Cd6Hg2Se5Te3 (No. 156) / r2SCAN / heat of formation: -0.5 eV/atom
TiBiO3 (Pm-3m) / PBEsol / heat of formation: -2.1 eV/atom